| formula | case | method | remark | log10 of the rate of crossing the barrier in s⁻¹ (from the gas at 1 Torr, per free site, 25 °C) | log10 of the rate of crossing the barrier in s⁻¹ (from the gas at 1 Torr, per free site, 250 °C) | log10 of the rate of crossing the barrier in s⁻¹ (from the gas at 1 Torr, per free site, 600 °C) | log10 of the rate constant of crossing the barrier in s⁻¹ (from the adsorbed state, 25 °C) | log10 of the rate constant of crossing the barrier in s⁻¹ (from the adsorbed state, 250 °C) | log10 of the rate constant of crossing the barrier in s⁻¹ (from the adsorbed state, 600 °C) |
|---|---|---|---|---|---|---|---|---|---|
| F-terminated Si(100)-(2×1) (one F per dimer atom) | etch step (*Ge)2(*GeF)SiF + HF(g) → (*Ge)(*GeF)SiF2 + *GeH (HF breaking the Si-Ge back bond; Ge in place of three of the site's Si neighbours), periodic slab with a lateral area of 1.18 nm² | transition-state theory on HSE06-D3(BJ)//r2SCAN+rVV10 | r2SCAN+rVV10 missed its lab check on barriers | -17.8 | -9.0 | -4.2 | -13.3 | -2.6 | 3.1 |